DFT results

Task: estimate the LC-ωPBE-D3(BJ)/SMD//B3LYP-D4 result for the cleavage of the Si–N bond in the silicon nitride model cluster Si(NHSiH3)(OH)2-NHSiH3 by aqueous HF2⁻ in the presence of NH4⁺ (with 3 extra water molecules treated explicitly, 1 mol L⁻¹ preassembled etchant, via an associative pathway) (remark: this method missed its lab check; ωB97M-V's Si-N barriers are far below those from measured etch rates).
Answer: free energy of activation ΔG_act (25 °C, max. rise from reactants or any prior minimum) 52.3 kJ/mol and log10(k_Eyring/s⁻¹) per bond at 25 °C with 1 mol/L pre-associated etchant 3.6

Q: What does B2GP-PLYP-D3(BJ)//ωB97X-D3(BJ) give for gas-phase DEA to Nb(tBu)Cl4 giving NbCl4 + tBu⁻ (remark: not checked against measurements)?
A: The minimum energy thermochemically required for the reaction at 0 K is 1.54 eV.